We ran HSE06 on r²SCAN+rVV10 geometries on antipolar orthorhombic (Pbca) Hf0.5Zr0.5O2 with Al on 6.25% of the cation sites and compensating vacancies on 1.56% of the O sites (clamped to the polar phase's (001) plane at -2% biaxial strain, in its own lowest orientation, one quasi-random Hf15Zr15Al2O63 cell) (remark: not checked against measurements) and found that its ΔE relative to the polar Pca2_1 film is -22.0 meV per formula unit.
We ran DFT (PBEsol) on ZrO2 (Pca2₁) doped with Si at 6.25% of the cation sublattice (epitaxially strained to the (001) plane of the polar phase at -2% biaxial strain, in its own lowest-energy orientation, single Zr30Si2O64 SQS) (remark: not checked against measurements) and found that its ΔE relative to the polar Pca2_1 film is 0.5 meV per formula unit.
We ran HSE06 on r²SCAN+rVV10 geometries on polar orthorhombic (Pca21) Hf0.5Zr0.5O2 with Ti on 6.25% of the cation sites (clamped to the polar phase's (111) plane at -2% biaxial strain, in its own lowest orientation, one quasi-random Hf15Zr15Ti2O64 cell) (remark: not checked against measurements) and found that its ΔE relative to the polar Pca2_1 film is -0.5 meV per formula unit.
When the tetragonal (P42/nmc) phase of ZrO2 doped with Mg on 3.12% of cation sites, with 1.56% of the O sites vacant for charge compensation (epitaxially strained to the (111) plane of the polar phase at -1% biaxial strain, in its own lowest-energy orientation, single Zr31MgO63 SQS) is calculated with DFT (PBEsol) (remark: the same calculation in r2SCAN+rVV10 missed its lab check), the ΔE relative to the polar Pca2_1 film is 11.1 meV per formula unit.
When antipolar orthorhombic (Pbca) HfO2 with Mg on 3.12% of the cation sites and compensating vacancies on 1.56% of the O sites (clamped to the polar phase's (111) plane at -1% biaxial strain, in its own lowest orientation, one quasi-random Hf31MgO63 cell) is calculated with r²SCAN+rVV10 (remark: not checked against measurements), the ΔE relative to the polar Pca2_1 film is -19.5 meV per formula unit.
We ran r2SCAN meta-GGA on tetragonal (P42/nmc) ZrO2 with Al on 6.25% of the cation sites and compensating vacancies on 1.56% of the O sites (clamped to the polar phase's (111) plane at +1% biaxial strain, in its own lowest orientation, one quasi-random Zr30Al2O63 cell) (remark: the same calculation in r2SCAN+rVV10 missed its lab check) and found that its ΔE relative to the polar Pca2_1 film is 6.7 meV per formula unit.
We ran HSE06 on r²SCAN+rVV10 geometries on Si-doped antipolar orthorhombic Pbca Hf0.5Zr0.5O2 with 6.25% of the cation sites occupied by Si (epitaxially strained to the (111) plane of the polar phase at 0% biaxial strain, in its own lowest-energy orientation, single Hf15Zr15Si2O64 SQS) (remark: not checked against measurements) and found that its ΔE relative to the polar Pca2_1 film is 32.6 meV per formula unit.
We ran r2SCAN meta-GGA on polar Pca2₁ Hf0.5Zr0.5O2 containing La on 6.25% of cation sites together with compensating O-site vacancies on 1.56% of O sites (epitaxially strained to the (111) plane of the polar phase at +3% biaxial strain, in its own lowest-energy orientation, single Hf15Zr15La2O63 SQS) (remark: not checked against measurements) and found that its ΔE relative to the polar Pca2_1 film is 0.0 meV per formula unit.